Calculated properties

Calculations on substitutional Re on the Sn site in tetragonal rutile tin(IV) oxide (charge +2, spin 1/2, about D2h symmetry, nucleus: O with 3 Sn at 2.05 to 2.10 Å, 3.78 Å from the atom with the most spin, mean of 4 alike) with r2SCAN on HSE06 geometries (remark: in a test radical the isotropic part was over 25% off the all-electron value) yield an isotropic ¹⁷O hyperfine constant A_iso of -10.3 MHz and an anisotropic ¹⁷O hyperfine coupling constant b (A∥ = a + 2b) of -2.03 MHz.